ScZrRu (Cmcm) by r2SCAN → interband ε2 (3 eV) 16, interband ε2 (5 eV) 12
MgSnSiO5 (C2/c) by HSE06 → theoretical band gap 4.84 eV